* monoclinic Ca1 Cl6 Mg1 Tl2 in #12: r²SCAN+rVV10 ⟨V_Bader⟩(Tl) 31.6 Å^3, ⟨V_Bader⟩(Ca) 12.7 Å^3, ⟨V_Bader⟩(Mg) 5.4 Å^3, ⟨V_Bader⟩(Cl) 30.4 Å^3
* hexagonal Sb2 Ti1 Zr6 in #189: r2SCAN meta-GGA ħω_p 1.36 eV, RMS Fermi velocity 1.94 ×10⁵ m/s, ρ0 × λ 59.6 ×10⁻¹⁶ Ω m², minimum plasma frequency 1.26 eV, Drude plasma energy (maximum over directions) 1.53 eV, product of bulk resistivity and mean free path (ρ0λ) along the optimal axis 46.5 ×10⁻¹⁶ Ω m²